La<sub>4</sub>Pt<sub>2</sub>Ag<sub>5</sub> [P2/m] | r²SCAN (remark: metallic, and in good metals electrons carry most of the heat) | Pugh's ratio B/G 3.62 | speed of sound (longitudinal) 3.14 km s⁻¹ | sound velocity v<sub>T</sub> (shear mode) 1.41 km s⁻¹ | average speed of sound 1.59 km s⁻¹ | θ<sub>D</sub> 162 K | minimum lattice thermal conductivity 0.39 W m⁻¹ K⁻¹